Calculated properties

Within HSE06, Mg2CdHgZn4Te8 (Amm2) is found to have a calculated band-gap energy of 1.93 eV.
NiVGe(0 0 1) surface (Pnma) (7.0 Å film) was studied in PBEsol, where its calculated band-gap energy equals 0.00 eV.
GaNiRuMn(1 1 0) surface (F-43m) (4.1 Å film) was studied in HSE06, where its calculated band-gap energy equals 0.00 eV.
Within HISS+SOC, a nanosheet of ordered MoS0.5Te1.5 (C2/m) (2 layers) is found to have a calculated band-gap energy of 1.13 eV.
Within HSE06, L12 Pt3Co(1 1 1) surface (8.8 Å film) is found to have a calculated band-gap energy of 0.00 eV.
Within HSE06, AuLiH2(11-20) surface (R-3m) (11.0 Å film) is found to have a calculated band-gap energy of 1.60 eV.
Within HSE06, the (11-20) surface of Ti2Cr2C3N (R-3m) (4.4 Å film) is found to have a calculated band-gap energy of 0.00 eV.
WCaO4 (I4_1/a) was studied in HSE06, where its calculated band-gap energy equals 5.83 eV.
Within HSE06, CuK2Rb3As2 (R-3m) is found to have a calculated band-gap energy of 1.28 eV.
Within HSE06, GeTe2(1 1 0) surface (I-42d) (10.3 Å film) is found to have a calculated band-gap energy of 0.85 eV. Experiment gives GeTe2 (phase not stated) an optical gap of 0.7 eV (film, crystallised by annealing at 200 C, 100 nm thick, Tauc plot).
Within HSEsol, BiAg2BaAs (P4/nmm) is found to have a calculated band-gap energy of 0.00 eV.
HfTlSe2Cl(1 0 0) surface (P2_1/m) (8.2 Å film) was studied in HSE06, where its calculated band-gap energy equals 2.37 eV.